DFT results

compound  case  functional  remark  result
a-HfO2 (6.7 OH/nm²)  Br atom (bonded to Si, and to Hf of the surface) of intact adsorbed SiBr4, adsorbed at a surface density of 0.84 × 10¹⁴ per cm²  HSE06 ΔSCF on r2SCAN+rVV10 geometries  not checked against measurements; one small patch, and a learned potential made the glass; at best metastable, as a reacted form is lower  EB(Br 3d5/2) − EB(Br 3d5/2, Br bonded to Si in SiBr4 gas) -3.34 eV
β-Si3N4(10-10) with 4.5 NH2 and 4.5 NH per nm²  Br atom (no bond to the surface; accepting 3 H bonds from N) of reacted HBr (split into Br (with no bond to the surface) and H (on N)), coverage 0.76 per nm²  r2SCAN ΔSCF on r2SCAN+rVV10 geometries  not checked against measurements; other products may be lower  EB(Br 3d5/2) − EB(Br 3d5/2, Br bonded to H in HBr gas) -5.44 eV; ΔBE_initial(Br 3d5/2) vs. Br bonded to H in HBr(g) -3.30 eV; final-state contribution to the Br 3d5/2 core-level shift relative to Br bonded to H in gas-phase HBr -2.14 eV
Ru(0001), with a quarter layer of O in hcp hollows (2×2)  Br atom (bonded to Ti, and to 2 Ru of the surface; Br-Ti 2.61 Å, Br-surface Ru 2.60 to 2.75 Å) of intact adsorbed TiBr4, coverage 0.99 per nm²  RPBE ΔSCF on r2SCAN+rVV10 geometries  not checked against measurements; partly dissociated, with a bond stretched by over 18%; at best metastable, as a reacted form is lower; a bond of the surface opens  Br 3d5/2 BE shift (after adding the work function of the surface without adsorbates, reference: Br attached to Ti in TiBr4 vapor) -1.46 eV
bare NiSi (010) substrate (Pnma axes, b < a, c)  Br atom (bonded to Si of the surface) of reacted TiBr4 (split into Br3Ti (on Ni and Si) and Br (on Si)), adsorbed at a surface density of 0.89 × 10¹⁴ per cm²  r2SCAN ΔSCF on r2SCAN+rVV10 geometries  not checked against measurements; the thin slab distorts; the surface is metastable, as it has a lower form; other products may be lower  Br 3d5/2 BE shift (after adding the work function of the surface without adsorbates, reference: Br attached to Ti in TiBr4 vapor) -2.47 eV; Br 3d5/2 BE shift, initial-state part (adsorbate-free surface WF added, reference: Br bonded to Ti in gas-phase TiBr4) -0.48 eV; Br 3d5/2 BE shift due to final-state effects, referenced to Br bound to Ti in TiBr4 vapor (WF of the adsorbate-free surface added to the BE) -1.99 eV
bare Rh(111)  Br atom (bonded to Si) of intact adsorbed SiBr4, coverage 1.01 per nm²  PBEsol ΔSCF on r2SCAN+rVV10 geometries  not checked against measurements; at best metastable, as a reacted form is lower; a charge-transfer final state, so the main line may lie higher  Br 3d5/2 BE shift (after adding the work function of the surface without adsorbates, reference: Br attached to Si in SiBr4 vapor) -1.11 eV
pristine Cu(111)  Br atom (bonded to 3 Cu of the surface) of reacted SiH2Br2 (split into BrH2Si (on Cu) and Br (on Cu)), adsorbed at a surface density of 1.14 × 10¹⁴ per cm²  r2SCAN ΔSCF on r2SCAN+rVV10 geometries  not checked against measurements; other products may be lower  Br 3d5/2 BE shift (after adding the work function of the surface without adsorbates, reference: Br attached to Si in SiH2Br2 vapor) -2.88 eV; Br 3d5/2 BE shift, initial-state part (adsorbate-free surface WF added, reference: Br bonded to Si in gas-phase SiH2Br2) 0.25 eV; Br 3d5/2 BE shift due to final-state effects, referenced to Br bound to Si in SiH2Br2 vapor (WF of the adsorbate-free surface added to the BE) -3.13 eV
hydroxylated hexagonal La2O3(0001) (10.0 OH/nm²)  Br atom (bonded to 2 La of the surface; accepting 2 H bonds from O) of reacted HBr (split into Br (on La) and H (on O)), adsorbed at a surface density of 0.83 × 10¹⁴ per cm²  HSE06 ΔSCF on r2SCAN+rVV10 geometries  not checked against measurements; one of several forms of this termination; the surface is metastable, as it has a lower form; other products may be lower; a little less sure, as it converged slowly  EB(Br 3d5/2) − EB(Br 3d5/2, Br bonded to H in HBr gas) -5.23 eV
CoSi2(111) (bare, Si-Co-Si termination)  Br atom (in Br3Ti; bonded to Ti, and to Si of the surface; one of 2 alike) of reacted TiBr4 (split into Br3Ti (on Co and Si) and Br (on Co and Si)), adsorbed at a surface density of 0.91 × 10¹⁴ per cm²  RPBE ΔSCF on r2SCAN+rVV10 geometries  not checked against measurements; other products may be lower  Br 3d5/2 BE shift (after adding the work function of the surface without adsorbates, reference: Br attached to Ti in TiBr4 vapor) -2.02 eV